First-principles data

Formula  Space group  Functional  Result
CaCl4KTl  I4mm  r2SCAN+rVV10  formation energy from the elements -2.2 eV per atom
Ga2Ti3V  Cmmm  DFT-r2SCAN  interband part of Im ε(ω) at a photon energy of 0.5 eV 47; interband part of Im ε(ω) at a photon energy of 0.75 eV 36; interband part of Im ε(ω) at a photon energy of 1 eV 29; interband part of Im ε(ω) at a photon energy of 1.25 eV 31; interband part of Im ε(ω) at a photon energy of 1.5 eV 29; interband part of Im ε(ω) at a photon energy of 2 eV 23